First-principles data

gaseous SiHFBrI, name: bromofluoroiodosilane; ωB97M-V without VV10//ωB97X-D3(BJ); dipole moment μ: 0.97 D
gaseous RuF2(NH2), name: amidodifluororuthenium; ωB97M-V without VV10//ωB97X-D3(BJ) (remark: a ground state's spin is unsure); dipole moment μ: 3.90 D
gaseous Se(SiMe3)Cl, name: chloro(trimethylsilyl)selenium; ωB97M-V without VV10//ωB97X-D3(BJ); dipole moment μ: 2.92 D
gaseous RhCp(CO)(PMe3), name: carbonyl(cyclopentadienyl)(trimethylphosphine)rhodium; ωB97M-V without VV10//ωB97X-D3(BJ); dipole moment μ: 3.72 D